{"formula": "cubic SnSiO₄", "sg": "F4̄3m, No. 216", "xc": "SevenNet-0 (machine-learned potential)", "remark": "without LO-TO splitting", "highest-frequency Γ mode without LO–TO splitting [1/cm]": 1045}
{"formula": "double perovskite MgPb₂TeO₆", "sg": "Fm3̄m, No. 225", "case": "ε_biax = +1% in the (001) plane", "xc": "DFT (r2SCAN)", "softest optical mode frequency at q = 0 (negative if unstable) [1/cm]": -105.0}